{"compound": "first TS of aqueous H2O2-mediated Ga-Sb bond oxidation in the GaSb model cluster Ga(OH)2(H2O)-SbH2", "system": "3 further explicit waters, etchant at 1 mol/L, multistep oxidation; at this point: Ga-O forms, Ga-O breaks and 3 H transfers", "method": "B3LYP-D4/C-PCM", "Ga(central)–Sb(leaving) bond length [Å]": 2.640, "imaginary frequency (absolute value) [1/cm]": 698, "incipient Ga–O bond length [Å]": 2.034, "angle θ between the incipient bond and the bond to the leaving group (LG) [deg]": 97}